First-principles data

[HSE06] V_O + 2F defect close to the orthorhombic Hf₀.₅Zr₀.₅O₂(100)/amorphous Al₂O₃ interface, 0.7 Å into the amorphous Al2O3 from interface 1 (remark: one site in one model; involves a charge at which the stack's own anions bond to each other; this method missed its lab check): thermodynamic transition level (+2/0) with respect to the valence band maximum of orthorhombic Hf₀.₅Zr₀.₅O₂ = 1.47 eV